Computed values

We ran DFT-PBEsol on Ge6Hf4Ni7 in Im-3m, #229 (at p = 2.5 GPa) and found that its V/N is 13.8 Å³ per atom. We ran PET-MAD-S 1.6 (machine-learned potential) on ordered Sc2P0.5As0.5Bi in Cmmm, #65 (P2/m-ordered, unlike-pair fraction 62%) and found that its V/N is 23.4 Å³ per atom. We ran PET-MAD-S 1.6+D3(BJ) (machine-learned potential) on CuInSi2O6 in R3 (+0.5% biaxial strain in the (0001) plane) and found that its V/N is 9.7 Å³ per atom. We ran MACE-MPA-0 (machine-learned potential) on AlPd2Pt in Fmmm, #69 (under uniaxial strain of +2% in the [100] direction) and found that its V/N is 15.2 Å³ per atom.